AgHg2AlO4 (space group I-42m); rVV10 (remark: doubtful: it includes the strain energy of another functional's geometry); formation energy per atom: -1.13 eV/atom
Ti3Sn (space group Pm-3n); DFT (r2SCAN); νH: 0.364; vL (polycrystal): 5.293 km s⁻¹; transverse acoustic velocity vT in polycrystalline form: 2.446 km s⁻¹; elastic-constant Debye temperature TD: 313.5 K